Computed values

crystal  space group  method  calculated band gap [eV]
orthorhombic AsCu3S2Se2  Pmn2_1  HSE  0.42